Simulation summary

| Crystal | Case | Functional | Result |
|---|---|---|---|
| layered hexagonal (held flat) Al0.67Sc0.33N with B on 8.33% of the cation sites | clamped to the wurtzite phase's (0001) plane at 0% biaxial strain, one quasi-random Al28Sc16B4N48 cell | r2SCAN+rVV10 | Q_Bader(Al), mean 2.51 e; Q_Bader(Sc), mean 1.87 e; Q_Bader(B), mean 2.25 e; Q_Bader(N), mean -2.27 e |
| layered hexagonal (held flat) Al0.75Sc0.25N with B on 8.33% of the cation sites | stress-free, one quasi-random Al32Sc12B4N48 cell | r2SCAN+rVV10 | Q_Bader(Al), mean 2.51 e; Q_Bader(B), mean 2.25 e; Q_Bader(Sc), mean 1.88 e; Q_Bader(N), mean -2.33 e |
| polar orthorhombic (Pca21) HfO2 with Al on 12.5% of the cation sites, Ce on 6.25% of the cation sites and compensating vacancies on 3.12% of the O sites | stress-free, one quasi-random Hf26Al4Ce2O62 cell | r2SCAN+rVV10 | Q_Bader(Al), mean 2.59 e; Q_Bader(Hf), mean 2.72 e; Q_Bader(Ce), mean 2.39 e; Q_Bader(O), mean -1.39 e |
| layered hexagonal (held flat) AlN with Ca on 12.5% of the cation sites and Si on 12.5% of the cation sites | stress-free, one quasi-random Al36Ca6Si6N48 cell | r2SCAN+rVV10 | Q_Bader(Al), mean 2.51 e; Q_Bader(Si), mean 3.12 e; Q_Bader(Ca), mean 1.39 e; Q_Bader(N), mean -2.45 e |
| layered hexagonal (held flat) AlN | clamped to the wurtzite phase's (0001) plane at -1% biaxial strain | r2SCAN+rVV10 | Q_Bader(Al), mean 2.53 e; Q_Bader(N), mean -2.53 e |
| Sc-doped wurtzite AlN with Sc on 50% of cation sites | (0001) film, +1% epitaxial strain, one Al24Sc24N48 SQS supercell | r2SCAN+rVV10 | Q_Bader(Al), mean 2.49 e; Q_Bader(Sc), mean 1.89 e; Q_Bader(N), mean -2.19 e |
| AlN with dual cation substitution by Mg (8.33%) and Hf (8.33%) in the layered-hexagonal (h-BN-type) phase, layers held planar | 0 GPa, Al40Mg4Hf4N48 quasirandom supercell, single configuration | r2SCAN+rVV10 | Q_Bader(Al), mean 2.52 e; Q_Bader(Mg), mean 1.71 e; Q_Bader(Hf), mean 2.35 e; Q_Bader(N), mean -2.44 e |
| sphalerite-structure AlN:Gd (4.17 at.% of cations) | 0 GPa, Al46Gd2N48 quasirandom supercell, single configuration | r2SCAN+rVV10 | Q_Bader(Al), mean 2.49 e; Q_Bader(Gd), mean 1.84 e; Q_Bader(N), mean -2.46 e |